Within rev-vdW-DF2, ScRhCu4 (F-43m) is found to have a DOS near EF (about ±0.4 eV) of 0.621 states/eV per atom.
the IrZn2Ge(0001) surface (P63/mmc) (4.1 Å thick layer) was studied in r2SCAN, where its E_surf equals 1.33 J m⁻².
Neutral interstitial Li in trigonal GdH3 (24-atom host supercell) was studied in SOGGA (remark: doubtful), where its spin polarization near the Fermi level equals -67.25 %.
TaWMoSi6 (I4mm) was studied in HSE06, where its DOS near EF (about ±0.2 eV) equals 0.154 states/eV per atom.
Within HISS, a sheet of La2SeF2Cl2 (R-3m) (1 layer) is found to have a computed minimum direct band gap of 4.161 eV and a harmonic mean of the directional hole effective masses of 0.583 m_0.
Within PBEsol+U, Ni on the Mn site in H2MnPCO6 (C2/m) (1 in every 4 substituted) is found to have a total magnetic moment per cell of 17 Bohr magnetons and a maximum local spin moment of 4.719 Bohr magnetons.
A neutral As vacancy (site 1 of 2) in In3PAs2 (P63mc) (36-atom cell, from the pure elements) was studied in HSE06 (remark: doubtful: it includes the strain energy of another functional's geometry), where its formation energy E_f equals 3.08 eV.
Within PET-MAD-S 1.6+D3(BJ) (machine-learned potential), an atomically thin sheet of Zr2Sn2S7Se (Pm) (layer count 1) is found to have an energy of cleavage of 0.32 J m⁻².
the TaNb6Mo2(100) surface (C2/m) (14.6 Å thick layer) was studied in r²SCAN+SOC, where its work function Φ equals 3.79 eV.
Within HSE06, a neutral La-on-K antisite in KLaTi2O6 (Imm2) (40-atom cell) is found to have a computed widest DOS gap near the Fermi level EF of 3.717 eV and a computed occupied-unoccupied gap of 0.000 eV.
Sr2HfS4 (Pbam) was studied in PET-MAD-S 1.6 (machine-learned potential), where its lowest optical phonon frequency at Γ (imaginary shown as negative) equals 31.00 cm⁻¹.
Within HSE12, Ga on the In site (next to 3 As and 1 Sb) in InAl2As2Sb (Pm) (1 in every 4 substituted) is found to have a computed widest DOS gap near the Fermi level EF of 1.142 eV and a computed occupied-unoccupied gap of 1.142 eV.
U4B3C5 (Pmm2) was studied in HSE06 (remark: doubtful: it includes the strain energy of another functional's geometry), where its heat of formation equals -0.47 eV/atom.
Within TASK, the LaScRhSi2(100) surface (I-4m2) (6.2 Å thick layer) is found to have a DOS near EF (about ±0.2 eV) of 0.539 states/eV per atom.
Within PBEsol, W2Mo5CrN8 (P3m1) is found to have a C33 of 813.5 GPa, a C44 of 226.4 GPa and a ν (Hill average) of 0.249.
Within r2SCAN, N on the S site (site 1 of 2) in Pt2SSe2Te (Cm) (1 in every 6 substituted) is found to have a DOS near EF (about ±0.4 eV) of 0.198 states/eV per atom.